Simulation summary

* Na2HfI6 (R-3): PET-OMat-S+D3(BJ) (machine-learned potential) bulk modulus K 13 GPa
* Y4AsN3 (Pm-3m): PET-OMat-S (machine-learned potential) bulk modulus K 126 GPa
* Zr3TiO (Pm-3m): SevenNet-l3i5 (machine-learned potential) bulk modulus K 138 GPa
* Sr7MgSi4 (P-43m): PBEsol bulk modulus K 32 GPa
* Y2Rh2In (Immm): HSE06 bulk modulus K 107 GPa
* V3Cu (Cmmm): r²SCAN bulk modulus K 184 GPa
* CdZn3O4 (R-3m): r²SCAN bulk modulus K 180 GPa
* Ca2NiPd (Fm-3m): HSE06 bulk modulus K 52 GPa
* Sr2MgAg (P4mm): HSE06 bulk modulus K 22 GPa
* Sc4Ru (I4/m): PBEsol bulk modulus K 70 GPa
* In6P5As (P-4m2): PET-OMAD-S (machine-learned potential) bulk modulus K 63 GPa
* MgInP (P3m1): PBEsol bulk modulus K 48 GPa
* SrLiAs (P-6m2): optB88-vdW bulk modulus K 39 GPa
* W7Ir (Pm-3): PBEsol bulk modulus K 328 GPa
* BaMg2Ag2 (I4/mmm): HSE06 bulk modulus K 34 GPa
* Al6P5As (Pmm2): PET-OMAD-S (machine-learned potential) bulk modulus K 80 GPa
* CdHgZn2Se4 (Amm2): PET-OMat-S (machine-learned potential) bulk modulus K 49 GPa
* SrZrP2O8 (P-3): HISS+SOC bulk modulus K 76 GPa
* TiMn3Au8 (Immm): PBEsol (remark: doubtful: it relaxed to a cell whose proportions differ from the given one's by over 8%) bulk modulus K 157 GPa
* TiTaW2 (F-43m): PBEsol bulk modulus K 237 GPa
* SrTiN2 (R-3m): PET-MAD-S 1.6 (machine-learned potential) bulk modulus K 170 GPa
* AuAlI4 (I-4): N12 bulk modulus K 3 GPa
* CsMg4P2As (P4/mmm): PBEsol bulk modulus K 30 GPa
* Mg2HgZn3S6 (P3m1): PBEsol bulk modulus K 67 GPa